Calculated properties

DD-RSH-CAM with spin-orbit coupling predicts that xenotime YPO<sub>4</sub> has a calculated bandgap difference (lowest direct − fundamental, DD-RSH-CAM) of 0.03 eV.

DD-RSH-CAM with spin-orbit coupling predicts that NiAs-type BaO in P6<sub>3</sub>/mmc, No. 194 has a calculated bandgap difference (lowest direct − fundamental, DD-RSH-CAM) of 0.00 eV.

DD-RSH-CAM with spin-orbit coupling gives Sr<sub>2</sub>SeBr<sub>2</sub> in P-3m1, No. 164 a calculated bandgap difference (lowest direct − fundamental, DD-RSH-CAM) of 0.40 eV.

DD-RSH-CAM with spin-orbit coupling gives Ag<sub>2</sub>GeO<sub>3</sub> in P2<sub>1</sub>2<sub>1</sub>2<sub>1</sub>, No. 19 a calculated bandgap difference (lowest direct − fundamental, DD-RSH-CAM) of 0.00 eV.